Computed values

K4U3TiN8 (C2); r2SCAN; largest spin moment within a sphere 0.86 μB